| Crystal | System | Theory | Remark | Result |
|---|---|---|---|---|
| Bi_Ge or Bi_Si substitutional defect at the C49-TiSi2(010)/Si0.5Ge0.5(001) interface | 2D concentration of 1.62×10¹⁴ atoms per cm² | DFT-HSE06 | the reference site may not be converged; a lone dopant may differ; an idealized interface; the same calculation in r2SCAN failed its lab check | partition energy between C49-TiSi2 and Si0.5Ge0.5 (E in C49-TiSi2 minus E in Si0.5Ge0.5) 1.35 eV |
| Cl as an interstitial at the interface of ScSi(010) on Si(001) | 1.69×10¹⁴ per cm² | DFT-r2SCAN | another sort of site lies lower; a lone dopant may differ; an idealized interface; this method failed its lab check | energy to move the dopant from the silicon interior to the ScSi interior -1.68 eV |
| interstitial Cl at the Al(001)/Ge(001) interface | 2D concentration of 1.55×10¹⁴ atoms per cm² | DFT-HSE06 | another sort of site lies lower; a lone dopant may differ; an idealized interface; the same calculation in r2SCAN failed its lab check | transfer energy from bulk Ge to bulk Al 0.41 eV; dopant-induced shift of the electron Schottky barrier 0.09 eV |
| Bi in place of Si at the interface of C49-TiSi2(010) on Si(001) | 1.69×10¹⁴ per cm² | DFT-r2SCAN | the contact is strongly strained; the reference site may not be converged; a lone dopant may differ; an idealized interface; this method failed its lab check | transfer energy of the impurity from bulk Si to bulk C49-TiSi2 1.68 eV |
| substitutional As on the Si site at the ScSi(010)/Si(001) interface | 2D concentration of 1.69×10¹⁴ atoms per cm² | DFT-HSE06 | a lone dopant may differ; an idealized interface; the same calculation in r2SCAN failed its lab check | energy to move the dopant from the silicon interior to the ScSi interior -1.18 eV |
| Cl interstitial at the Ti5Si3/Si0.5Ge0.5 interface with Ti5Si3(0001) ∥ Si0.5Ge0.5(111) | 2D concentration of 1.88×10¹⁴ atoms per cm² | DFT-HSE06 | the contact is strongly strained; a lone dopant may differ; an idealized interface; the same calculation in r2SCAN failed its lab check | energy of partitioning from Si0.5Ge0.5 into Ti5Si3 -4.03 eV |
| interstitial F at the Al(001)/Ge(001) interface | 2D concentration of 1.55×10¹⁴ atoms per cm² | DFT-HSE06 | another sort of site lies lower; a lone dopant may differ; an idealized interface; the same calculation in r2SCAN failed its lab check | transfer energy from bulk Ge to bulk Al -0.95 eV; dopant-induced shift of the electron Schottky barrier 0.02 eV |
| substitutional P on the Si site at the ScSi(010)/Si(001) interface | 2D concentration of 1.69×10¹⁴ atoms per cm² | DFT-r2SCAN | a lone dopant may differ; an idealized interface; this method failed its lab check | energy to move the dopant from the silicon interior to the ScSi interior -1.19 eV |